DFT results

## InGaZnO4 in the amorphous phase, Ga atom (with a share of the trapped electrons; neighbours O at 1.84, 1.88 and 1.98 Å; nearest metal In at 2.65 Å; 2.17 Å from the defect) at an O vacancy holding one H (charge -1; as H on metal; the missing O was bonded to 3 In and 1 Ga; nearest metals Ga at 2.0 Å, Ga at 2.2 Å, In at 2.3 Å, In at 2.3 Å and In at 2.9 Å)
LAK ΔSCF on r²SCAN geometries results
remark: not checked against measurements; a learned potential made the glass; metals trap two of the electrons, and in HSE06 such forms are almost never as stable as charge +1; includes a lasting rearrangement of the glass; without the cell's charged background, about 0.2 eV higher per unit of positive charge
ΔEB(Ga 2p) with respect to the pristine-film Ga average: -0.04 eV